At the HSE06 hybrid DFT level, Na on Ga's site in zinc-blende GaAs (space group F-43m) (charge -1, spin 1/2, about C3v symmetry, nucleus: As with 4 Ga at 2.45 to 2.46 Å, 3.59 Å from the atom with the most spin, mean of 3 alike) (remark: the isotropic part lacks core polarization; in a test radical the isotropic part was over 25% off the all-electron value) shows a ⁷⁵As principal hyperfine coupling constant of smallest magnitude of 12.8 MHz, a ⁷⁵As principal hyperfine coupling constant of intermediate magnitude of 14.5 MHz and a largest-magnitude principal value of the ⁷⁵As hyperfine tensor of 70.2 MHz.